DFT results

* LiS [P6_3/mmc, no. 194]: DFT (PBEsol) density 2.048 g/cm³, mean distance to the nearest neighbour 2.355 Å, lattice constant a 3.938 Å, lattice constant c 9.421 Å, mean distance from the Li site to its 6 nearest neighbours 2.562 Å
* ZrTiC2 [Pmmn, no. 59]: PET-OMAD-S (machine-learned potential) (remark: doubtful: it relaxed to a cell whose proportions differ from the given one's by over 8%; without LO-TO splitting) top optical phonon 799 cm-1
* BaSrIn4Bi4 [P-3m1]: PET-OMat-S (machine-learned potential) bulk modulus 29 GPa
* Co4B3 [C2/c, no. 15]: DFT (PBEsol) (remark: doubtful: the average over energy may be far from the value at the Fermi level itself, and can even change the other way) density of states within about 0.4 eV of the Fermi level 0.920 states/eV per atom
* Fe7Ni [P-6m2]: r2SCAN+rVV10 (remark: doubtful: it includes the strain energy of another functional's geometry) energy of formation 0.42 eV/atom
* KTlI2 [P-3m1, no. 164]: DFT (PBEsol) elastic constant C13 12.54 GPa, elastic constant C33 23.90 GPa, elastic constant C44 11.41 GPa, Poisson's ratio (Hill average) 0.330, longitudinal speed of sound in a polycrystal 2.155 km/s, transverse speed of sound in a polycrystal 1.085 km/s
* Rb4PBr [P-6m2, no. 187]: DFT (PBEsol) (remark: doubtful) density of states within about 0.2 eV of the Fermi level 0.051 states/eV per atom
* Pt4Mn3Al [Im-3m, no. 229], with the lattice vectors of Ni4Mn3Al: MACE-MPA-0 (machine-learned potential) elastic constant C11 344.0 GPa, elastic constant C12 402.1 GPa, elastic constant C44 222.3 GPa